Computed values

sapphire (Al2O3), interstitial Cu, charge 0, spin 1/2, about C1 symmetry, nucleus: Al with 5 O at 1.79 to 2.21 Å and 1 Cu at 2.12 Å, with the most spin by r²SCAN on HSE06 geometries (remark: this charge is never the stable one; the isotropic part lacks core polarization) => isotropic ²⁷Al hyperfine coupling a 1035 MHz, axial ²⁷Al hyperfine coupling b (A∥ = a + 2b) 28.5 MHz
wurtzite AlN (P63mc), complex formed by C incorporated on the N sublattice and a vacant Al site, charge -1, spin 1/2, about Cs symmetry, nucleus: Al with 3 N at 1.87 to 1.92 Å and 1 C at 1.94 Å, 3.12 Å from the atom with the most spin by HSE06 hybrid DFT (remark: this charge is never the stable one; the isotropic part lacks core polarization) => isotropic ²⁷Al hyperfine coupling a 3.63 MHz, axial ²⁷Al hyperfine coupling b (A∥ = a + 2b) -0.47 MHz